Calculated properties

With SG4, we obtain for substitutional Hf on the Ta site (15-fold site) in Al1 C1 Ta3 (space group Cmcm, no. 63) (8.33% Hf) an electronic DOS in a window of about ±0.4 eV centered on the Fermi energy of 0.404 states/eV per atom.
Calculations on the (010) In5 Ta1 Ti6 surface (space group Cmmm, no. 65) (19.7 Å film) with PBEsol yield a surface energy per unit area of 1.4 J/m^2.
With PET-MAD-S 1.6 (machine-learned potential), we obtain for a neutral Te antisite on the Ir site in Ir2 La7 Te2 (space group Imm2, no. 44) (33-atom cell, from the pure elements) an E_form of -1.1 eV.
With PBEsol+DMFT, we obtain for KVF2Cl2 (space group P4/mmm) a calculated energy gap of 1.4 eV.